[r2SCAN meta-GGA] one extra H2O molecule (intact or dissociated into two OH groups) in low-density a-InGaZnO4 (5.24 g/cm³), Fermi level at the conduction band minimum, against water vapour (remark: a learned potential made the glass; not checked against measurements, and a related check on crystals missed; without dispersion): standard deviation over sites beside voids of the formation energy (charge 0, as two hydroxyls) = 0.19 eV, standard deviation over sites beside voids of the formation energy (charge 0, as a whole molecule) = 0.23 eV